DFT results

TbNiAl2 (Cmcm), (001) surface, 3.4 Å film; HSE06 (remark: doubtful: it includes the strain energy of another functional's geometry); E_surf: 1.73 J/m²
Ba2HgAsBi (Cmc21), (100) surface, 9.5 Å film; HSE06; calculated minimum direct band gap: 0.631 eV
Al2 As1 P1 (R3m), neutral As_{P} (site 4 of 4), 48-atom supercell; PBE0; calculated maximum bandgap in the neighbourhood of the Fermi energy: 2.697 eV; calculated energy gap between occupied and unoccupied states: 2.697 eV
O6 Ru1 Sr2 Ti1 (Fm-3m); HSE03; D(E) averaged from about 0.4 eV below to about 0.4 eV above E_F: 0.180 states/eV per atom; DOS spin polarization near E_F: -100 %; maximum spin magnetic moment on a single atom: 1.294 Bohr magnetons